{"compound": "tin telluride", "space_group": "Pnma", "method": "DFT (r2SCAN)", "crystallographic density Dx [g/cc]": 6.19, "formation energy with respect to competing phases [meV atom⁻¹]": 25, "atomization energy per atom [eV per atom]": 3.00, "experimental value": "SnTe (Fm-3m): cohesive energy 568 kJ/mol, or 2.94 eV per atom (heats of formation); SnTe (NaCl type, Fm-3m): density 6.43 g/cm³"}